trigonal TaHfTiSe6 [P3m1], V_Se^{×} (site 2 of 6), 36-atom supercell
functional: r²SCAN+D3(BJ)
mean radial shift ⟨Δr⟩ of the defect's first neighbours (negative if inward): -0.012 Å
maximum change in position of a host atom: 0.035 Å